DFT results

[LAK] rhombohedral BeZn4S3Se2 in R3m: electron effective mass m* = 0.22 mₑ
[r2SCAN+D3(BJ)] monoclinic benzene (C6H6), P = 1 GPa: electron effective mass m* = 1.23 mₑ
[HSE12] monoclinic C14H8O2 in P21/c (remark: doubtful): electron effective mass m* = 2.35 mₑ
[r2SCAN+D4] monoclinic CH7N7O4 in Pc, -3% (001) biaxial strain, out-of-plane dimension fixed: electron effective mass m* = 5.20 mₑ
[TM] rhombohedral CS14 in R-3m, P = 1 GPa: electron effective mass m* = 0.57 mₑ
[LDA] C6H10INO2 in P-1: electron effective mass m* = 3.30 mₑ
[r²SCAN] monoclinic HfSn3O8 in P2: electron effective mass m* = 0.30 mₑ
[LDA] orthorhombic C2H6Cl5SeTa in Cmc21 (remark: doubtful): electron effective mass m* = 4.52 mₑ
[HISS] monoclinic C10H8N2S2 in P21/c: electron effective mass m* = 1.63 mₑ
[r²SCAN] tetragonal NaLaSn2O6 in P4/mmm: electron effective mass m* = 0.25 mₑ
[BEEF-vdW] Cu2ZnCdGa2S6 in P1, -1.2% biaxial strain in the (001) plane: electron effective mass m* = 0.14 mₑ
[TASK] LiTa3O8 in P21/c: electron effective mass m* = 1.78 mₑ